First-principles data

Zr2BTe [P63/mmc], (11-20) surface, 5.4 Å film by PBEsol => electronic DOS in a window of about ±0.2 eV centered on the Fermi energy 0.781 states/eV per atom
GaAu2CaGe (1 0 0) surface [P4/nmm, no. 129], 4.3 Å thick film by PBEsol (remark: doubtful) => electronic DOS in a window of about ±0.2 eV centered on the Fermi energy 0.331 states/eV per atom